Simulation summary

reaction AlH3(N(CH3)3)* → AlH2(N(CH3)3)* + H* on Al-terminated D023-ZrAl3(110)
functional: optB88-vdW//rev-vdW-DF2
remark: the same calculation in rev-vdW-DF2 missed its lab check; only an estimate, as no saddle converged
forward barrier E_a,fwd, referenced to the adsorbed reactant: 0.08 eV
E_a,app (from the gas-phase reactant): -1.57 eV

reaction Ru(Me-amd)2(CO)2* → Ru(Me-amd)(CO)2* + Me-amd* on Ru(0001) precovered with 3.8 NH per nm², 1.59 nm² cell, Me-amd: N,N'-dimethylacetamidinate
functional: optB88-vdW//rev-vdW-DF2
remark: the same calculation in rev-vdW-DF2 missed its lab check on clean surfaces' barriers; the barrier may be far too high, as the path may not begin at the reactant's lowest pose; DFT didn't follow the whole path
forward barrier E_a,fwd, referenced to the adsorbed reactant: 0.43 eV
E_a,app (from the gas-phase reactant): -3.19 eV

decomposition of CH3CH(CH3)OH* into CH3CH(CH3)O* and H* over Rh(111) with MeCp preadsorbed at 1.9 × 10¹⁴ cm⁻², lateral cell area: 1.57 nm²
functional: r2SCAN+rVV10//rev-vdW-DF2
remark: the same calculation in rev-vdW-DF2 missed its lab check on clean surfaces' barriers; the slab's lower magnetic state isn't used
forward barrier E_a,fwd, referenced to the adsorbed reactant: 0.63 eV

the reaction Ti(CH3)2Cp2* → Ti(CH3)2(Cp)* + (Cp)* on Si-terminated C54-TiSi2(111) precovered with 8.8 Si per nm², 1.82 nm² cell
functional: rev-vdW-DF2
remark: this method missed its lab check on clean surfaces' barriers; a pose with a barely broken bond is lower; an adsorbed state may be short-lived; the search may have missed a lower arrangement of the layer
forward barrier E_a,fwd, referenced to the adsorbed reactant: 1.29 eV

HCOOH* → CHOH* + O* on Mo(321) already carrying 3.0 × 10¹⁴ (CH3)3CN/cm², lateral cell area: 1.67 nm²
functional: RPBE//rev-vdW-DF2
remark: the layer rearranges into a lower form than its reference; the layer has a lower arrangement that the search missed; counts from the reactant's rearranged layer; the search may have missed a lower arrangement of the layer
forward barrier E_a,fwd, referenced to the adsorbed reactant: 0.75 eV
reverse barrier referenced to the products adsorbed separately: 1.95 eV

reaction Ni(Me-amd)* → Ni* + Me-amd* on Al-terminated NiAl(100), Me-amd: N,N'-dimethylacetamidinate
functional: optB88-vdW//rev-vdW-DF2
remark: the same calculation in rev-vdW-DF2 missed its lab check; an earlier saddle may be higher
forward barrier E_a,fwd, referenced to the adsorbed reactant: 0.60 eV

surface reaction SiH2I2(ads) → SiHI2(ads) + H(ads) on Ni/Si-terminated NiSi(111) initially covered with 6.9 Cl adatoms per nm², lateral cell area: 1.16 nm²
functional: r2SCAN+rVV10//rev-vdW-DF2
remark: the same calculation in rev-vdW-DF2 missed its lab check on clean surfaces' barriers; it may split as it lands
forward barrier E_a,fwd, referenced to the adsorbed reactant: 0.82 eV

CCHC* dissociation into CHC* and C* on Ir(211) with 5.5 preadsorbed O atoms per nm², lateral cell area: 1.09 nm²
functional: RPBE//rev-vdW-DF2
forward barrier E_a,fwd, referenced to the adsorbed reactant: 1.59 eV
reverse barrier referenced to the products adsorbed separately: 2.15 eV
transition-state energy relative to that on the clean surface, both referenced to the gas phase: 1.05 eV

surface reaction SiH3N(CH3)2_ad → SiH2N(CH3)2_ad + H_ad on Si-terminated MoSi2(112) (tetragonal phase) in the presence of 14.5 coadsorbed F per nm², lateral cell area: 1.24 nm²
functional: optB88-vdW//rev-vdW-DF2
remark: the same calculation in rev-vdW-DF2 missed its lab check on clean surfaces' barriers; the surface itself rearranges; the layer has a lower arrangement that the search missed; the barrier may be too high, as the path starts above the reactants' lowest state; the layer rearranges into a higher form than its reference, and a lower one may exist; may include a further rebuilding of the surface
forward barrier E_a,fwd, referenced to the adsorbed reactant: 1.37 eV

breakup of surface-bound SiBr2Cl into an adsorbed SiBr2 fragment and one chlorine adatom on the scandium/silicon-terminated (010) face of ScSi (c the shortest axis, b the longest)
functional: rev-vdW-DF2
remark: this method missed its lab check; the barrier may be too low, as DFT didn't follow the whole path
forward barrier E_a,fwd, referenced to the adsorbed reactant: 0.10 eV

*RuHF4 → *RuF4 + *H on the Al/Ru-terminated RuAl(110) facet
functional: r2SCAN+rVV10//rev-vdW-DF2
remark: the same calculation in rev-vdW-DF2 missed its lab check; the slab's lower magnetic state isn't used
forward barrier E_a,fwd, referenced to the adsorbed reactant: 0.14 eV

adsorbed CH4 → adsorbed CH3 + adsorbed H on η2-CuAl(001) with Al/Cu termination, lattice axes labelled so that b < c < a
functional: optB88-vdW//rev-vdW-DF2
remark: the same calculation in rev-vdW-DF2 missed its lab check
forward barrier E_a,fwd, referenced to the adsorbed reactant: 1.47 eV
E_a,app (from the gas-phase reactant): 1.30 eV